Simulation summary

CaLa₂CBi in P4/mmm, neutral carbon-site vacancy (V(C)), supercell size: 30 atoms by r2SCAN -> mean outward shift of the defect site's first shell of neighbours 0.085 Å, largest shift of a host atom 0.100 Å
Ag4In4Se3S5 in P1 by r2SCAN -> hole mass (harmonic mean over directions) 0.339 m_e, energy of mixing from AgInS2 and AgInSe2 in the Pna21 structure 3.090 meV/atom
Cu₃SbSe₄ in I-42m by r2SCAN -> lattice constant a 5.662 Å, lattice constant c 11.31 Å; vs measured: a = 5.654, c = 11.256 Å (298 K)
InGa₅PAs₅ in Pm, cadmium replacing gallium (Cd(Ga)) (site 4 of 5), 1 out of 10 by optB88-vdW (remark: doubtful: it includes the strain energy of another functional's geometry) -> substitution energy 1.1 eV
Bi₂Sb₄SeTe₈ in C2/m by HSEsol -> theoretical smallest direct gap 0.415 eV, hole mass (harmonic mean over directions) 0.128 m_e
LaBi₂Sb₂ in Cmcm by mBEEF -> density of states within about 0.2 eV of the Fermi level 0.473 states/eV per atom
CoNiCu3 in R3m, (11-20) surface, 3.7 Å film by r2SCAN -> mean distance to the nearest neighbour 2.373 Å, distance between the film's outermost nuclei 2.427 Å, shortest distance between two atoms 2.182 Å
Ti2NbCo8Al in Fmmm by SevenNet-0 (machine-learned potential) -> shear modulus (Hill average) 51.85 GPa, Young's modulus (Hill average) 141.7 GPa, highest zone-centre vibration of the computed cell 326.5 cm⁻¹, energy of mixing from Ti3Co8Al and Nb3Co8Al in the Pmmm structure 6.435 meV/atom, Poisson's ratio (Hill average) 0.366, longitudinal speed of sound in a polycrystal 5.595 km/s
Mg₅MnS₆ in C2/m, neutral fluorine interstitial (Fᵢ), supercell size: 36 atoms, reference: pure elements by r2SCAN -> defect formation energy -1.2 eV
LaPtSn2 in P21/m, Bi substituting for Sn (site 1 of 3), 1 in 16 by optB88-vdW -> density of states within about 0.4 eV of the Fermi level 0.381 states/eV per atom
Ta2WMn, (100) film, about 9 Å thick ({110} on the underlying cubic axes), with Fe for the outermost Mn by r2SCAN -> density of states within about 0.2 eV of the Fermi level 0.757 states/eV per atom
YIrZn in P31m by optPBE-vdW -> density of states within about 0.4 eV of the Fermi level 0.468 states/eV per atom
InClBr₂ in C2, atomically thin sheet, 1 layer thick by HSE06+BSE -> binding energy of the lowest direct exciton 1.953 eV, energy of the lowest bright exciton 2.838 eV
Ag2In2SO3 in Pm, neutral Ag vacancy (next to 2 O), 32-atom cell by HSE06 -> theoretical widest gap near the Fermi level 0.203 eV, theoretical gap between filled and empty levels 0.000 eV
(100)-oriented NbZnGa surface in P4/nmm, film thickness 9.2 Å by r2SCAN+SOC -> work function 4.4 eV
Cd₂HgC₃N₆ in C2/m by HSE06 -> density 5.517 g/cm³, mean distance to the nearest neighbour 1.521 Å, lattice constant a 6.255 Å, lattice constant b 10.84 Å, lattice constant c 5.274 Å, β of the conventional cell 113.3 °
rhombohedral Bi2Se3 in R-3m, Co substituting for Bi, 1 in 14 by r2SCAN+rVV10 -> lattice constant a 4.101 Å, lattice constant c 29.20 Å, mean distance from the doped site to its 6 nearest neighbours 2.489 Å, change in volume per atom -2.689 %
Sc6Si2C in Fm-3m, W substituting for Sc, 1 in 24 by HSE06 -> density of states within about 0.4 eV of the Fermi level 0.679 states/eV per atom
(100)-oriented Sc₅SiTe₄ surface in I4/m, film thickness 9.1 Å by HSE12s -> density of states within about 0.2 eV of the Fermi level 0.477 states/eV per atom
ordered CuI₀.₇₅Cl₀.₂₅ in P-43m by LDA -> energy of formation -0.3 eV/atom
(10-10)-oriented SrSn₂Se₃ surface in P-3m1, film thickness 14.8 Å by HSEsol -> theoretical smallest direct gap 0.967 eV
Hf₂GeN in P6₃/mmc by vdW-DF3-opt2 -> density of states within about 0.4 eV of the Fermi level 0.391 states/eV per atom
(110)-oriented B2 FeSi surface, film thickness 9.7 Å by HISS (remark: doubtful: it includes the strain energy of another functional's geometry) -> surface energy 2.4 J/m2
ZrAu₂Ga in Fm-3m by r2SCAN+rVV10+SOC -> theoretical band gap 0.0 eV
MgInSnBi in P4mm, (110) surface, 12.2 Å film by r2SCAN+SOC (remark: doubtful: the cells may differ in a second way, such as a distortion that only some of them made, so their differences needn't come from the stated change) -> work function 4.0 eV
MgBi2F12 in P-1 by HSE06+D3 -> lattice constant a 5.164 Å, lattice constant b 5.499 Å, lattice constant c 9.024 Å, density 5.119 g/cm³, mean distance to the nearest neighbour 1.977 Å, mean spacing of the layers 8.600 Å
(111)-oriented Rb₂RuI₆ surface in Fm-3m, film thickness 19.1 Å by PBEsol+DMFT -> theoretical band gap 0.0 eV
Cu3Au-type Ni₃Sn, rhodium replacing tin (Rh(Sn)), 1 out of 8 by PBEsol -> density of states within about 0.4 eV of the Fermi level 1.062 states/eV per atom
PtSbSe in P213, (001) surface, 6.3 Å film by rev-vdW-DF2 -> theoretical band gap 0.0 eV
MoSTe in P-6m2, bromine replacing tellurium (Br(Te)), 1 out of 8 by r2SCAN+D3(BJ) -> theoretical widest gap near the Fermi level 0.404 eV
MnCrFe₄Pt₂Pd₄ in P-1 by PBEsol -> density 11.73 g/cm³, mean distance to the nearest neighbour 2.593 Å, lattice constant a 4.577 Å, lattice constant b 6.045 Å, lattice constant c 6.543 Å, mean distance from Mn to its 12 nearest neighbours 2.697 Å
Rh₂NiAl in Fm-3m by HSE06 -> density of states within about 0.2 eV of the Fermi level 0.543 states/eV per atom, spin polarisation near the Fermi level -79.32 %, largest spin moment on one atom 1.333 μB